r2SCAN+rVV10 gives butylsilane adsorbed on methylated amorphous SiO2 (a model of SiOCH), with 2.8 Si-CH3 and 1.4 OH per nm² (1.45 nm² cell) (remark: one patch of a glass that a learned potential made; the slab may have a lower form) a difference in cell dipole moment, after minus before adsorption (positive if its positive end points outward) of -0.09 e Å, a shift in the adsorption energy due to zero-point vibrations of 0.03 eV and a ΔS$_{ads}$^harm at 250 °C, 1 bar of -177 J/(mol K). DFT (PBEsol) gives CaNiH$_3$ (No. 221) (r2SCAN-relaxed structure) a specific Sharvin conductance, (001) plane of 0.448 ×10¹⁵ S/m², a specific Sharvin conductance, (110) plane of 0.564 ×10¹⁵ S/m² and a specific Sharvin conductance, (111) plane of 0.621 ×10¹⁵ S/m².